DFT results

| Compound | Case | Theory | Remark | Result |
|---|---|---|---|---|
| α-cristobalite SiO2(101) with 4.9 single silanols per nm² | C atom (in C12H29HfO4; bonded to H, O and 2 C; C-O 1.46 Å, C-C 1.51 to 1.52 Å) of reacted Hf(OiPr)4 (turned into C12H29HfO4 (with H from the slab, on O)), coverage 0.61 per nm² | PBEsol ΔSCF on r2SCAN+rVV10 geometries | not checked against measurements; other products may be lower | core-level C 1s binding-energy shift (relative to C bonded to H, O and 2 C in gaseous Hf(OiPr)4) 0.21 eV |
| pristine Mo(110) | C atom (bonded to H and 2 C, and to Mo of the surface; C-C 1.43 to 1.45 Å, C-surface Mo 2.55 Å; one of 3 alike) of intact adsorbed benzene, coverage 0.89 per nm² | PBEsol ΔSCF on r2SCAN+rVV10 geometries | not checked against measurements | core-level C 1s binding-energy shift (relative to C bonded to H and 2 C in gaseous C6H6, after adding the adsorbate-free surface's work function) -1.04 eV |
| OH-terminated m-HfO₂(1̄11) (terminal OH: 2.3 nm⁻², bridging OH: 2.3 nm⁻²) | C atom (in C7H9Ru; bonded to H, 2 C and Ru; one of 4 alike) of the adsorbed product of the step O-H* + Ru(EtCp)2 → O-Ru(EtCp)* + EtCpH, coverage 0.76 per nm² | HSE06 ΔSCF on r2SCAN+rVV10 geometries | not checked against measurements; the product may have lower forms | core-level C 1s binding-energy shift (relative to C bonded to H, 2 C and Ru in gaseous Ru(EtCp)2, 1.43, 1.43 and 2.18 Å from its heavy neighbours) 0.05 eV |
| Ru(0001)-p(2×2)-O (θ = 1/4, hcp sites) | C atom (in C7H5O2Ru; bonded to H, 2 C and Ru; one of 5 alike) of reacted RuCpEt(CO)2 (split into C7H5O2Ru (on Ru) and C2H5 (on Ru)), coverage 0.99 per nm² | r2SCAN ΔSCF on r2SCAN+rVV10 geometries | not checked against measurements; other products may be lower | core-level C 1s binding-energy shift (relative to C bonded to H, 2 C and Ru in gaseous RuCpEt(CO)2, after adding the adsorbate-free surface's work function) -0.91 eV; initial-state part of the C 1s shift (relative to C bonded to H, 2 C and Ru in gaseous RuCpEt(CO)2, after adding the adsorbate-free surface's work function) 1.12 eV; final-state (screening) part of the C 1s shift (relative to C bonded to H, 2 C and Ru in gaseous RuCpEt(CO)2, after adding the adsorbate-free surface's work function) -2.03 eV |
| Cl/Si(100)-(2×1) (1 ML, one Cl per dimer atom) | C atom (in C4H10Al; bonded to 2 H, C and Al; one of 2 alike) of reacted AlEt3 (split into C4H10AlCl (with Cl from the slab, with no bond to the surface) and C2H5 (on Si)), coverage 0.85 per nm² | HSE06 ΔSCF on r2SCAN+rVV10 geometries | not checked against measurements; other products may be lower | C 1s core-level shift vs. C bonded to 2 H, C and Al in gas-phase Al(C2H5)3 -0.97 eV |
| clean (0001)-oriented α-Al₂O₃ surface | C atom (in CH3; bonded to 3 H, and to Al of the surface) of reacted AlHMe2 (split into CH3Al (on O), H (on Al) and CH3 (on Al)), coverage 0.73 per nm² | HSE06 ΔSCF on r2SCAN+rVV10 geometries | not checked against measurements; other products may be lower | core-level C 1s binding-energy shift (relative to C bonded to 3 H and Al in gaseous AlHMe2) -2.02 eV |